Q: What does r2SCAN meta-GGA give for Va$_{Ir}$ (q = 0) in rutile-type iridium oxide (24-atom supercell, O-rich conditions)?
A: The defect formation enthalpy ΔH$_{f}$ is 1.1 eV.

Task: estimate the optB88-vdW result for a sheet of CdH2O2 (P-3m1) (3 layers) (remark: doubtful).
Answer: hole effective mass m$_{h}$* harmonically averaged over directions 1.115 m₀

Q: What does DFT (PBEsol) give for a (11$\bar{2}$0) slab of zirconium carbosulfide MAX phase (8.5 Å thick layer)?
A: The mean NN distance is 2.317 Å, the extent of the slab's atomic coordinates along the surface normal is 7.148 Å and the separation of the closest pair of atoms is 2.209 Å.

Q: What does DFT (PBE) give for a free-standing 2D crystal of monoclinic WMoS$_{3}$Se (Cm) (2-layer) (remark: doubtful)?
A: The valence band maximum below the vacuum level is 5.6 eV.

When C (graphite, P63/mmc) is measured, the vacancy formation energy is 7 eV.
Task: estimate the DFT (PBE) result for Va$_{C}$ (q = 0) in 3R graphite (carbon) (referenced to the elemental phases, 32 atoms per supercell, biaxial ε$_{∥}$ = -0.75% in (0001)) (remark: doubtful: it includes the strain energy of another functional's geometry).
Answer: defect formation enthalpy ΔH$_{f}$ 7.9 eV

Q: What does r2SCAN meta-GGA give for orthorhombic CsNaK$_{2}$Cl$_{4}$ (Amm2) (remark: doubtful: the cell and its end members may not have kept one structure)?
A: The CsKCl$_{2}$–NaKCl$_{2}$ mixing energy (Cmcm endmembers as reference) is 44.82 meV per atom.

Q: What does DFT (PBEsol) give for a sheet of SnGeSe2 (remark: doubtful)?
A: The E$_{vac}$ − E$_{CBM}$ is 3.3 eV.

Q: What does MACE-MPA-0 (machine-learned potential) give for spinel Si$_{2}$GeN$_{4}$?
A: The formation energy from the elements is -0.7 eV atom⁻¹.